When a neutral Pb vacancy (site 1 of 2) in LiAlPb2O6 (R3) (40-atom cell, from the pure elements) is calculated with LDA (remark: doubtful: it includes the strain energy of another functional's geometry), the energy of formation is 8.9 eV.

We ran r2SCAN on the neutral V_Pd defect (site 3 of 5) in ordered Zr0.5Ti0.5Pd7 (P4/mmm, no. 123) (32-atom supercell) and found that its density of states within about 0.4 eV of the Fermi energy is 0.896 states/eV per atom.

When Pt3 Sn4(001) (C2/m, no. 12) (5.4 Å slab) is calculated with mBEEF, the work function φ is 4.7 eV.

We ran r2SCAN on LaPd4Pt2Sb (P-4m2) and found that its ρ_calc is 12.75 g/cm3, its average nearest-neighbor distance is 2.842 Å, its average distance d_avg from Pd to the 12 nearest atoms is 2.917 Å and its average distance d_avg from Pt to the 12 nearest atoms is 2.917 Å.

When Cl substituting for O (site 3 of 4) in Mg3Zn4O7 (C2) (1 in 14) is calculated with PBEsol+U, the calculated largest E_g near the Fermi energy is 2.192 eV and the calculated HOMO-LUMO gap is 0.000 eV.

We ran r2SCAN on O4 Ti1 W1(100) (P2_12_12, no. 18) (4.6 Å slab) and found that its average nearest-neighbor distance is 1.837 Å, its slab thickness d between the centres of the outermost atoms is 4.609 Å and its shortest interatomic distance is 1.791 Å.

We ran r2SCAN+D3(BJ) on a sheet of CuF3 (C2/m) (2 layers) and found that its max. atomic spin moment m_s is 1.204 μB.

We ran PET-OMat-S (machine-learned potential) on the S_P defect in As2 Ba1 P1 (C2/m, no. 12) (1 in every 8 substituted) and found that its substitutional energy is 0.6 eV.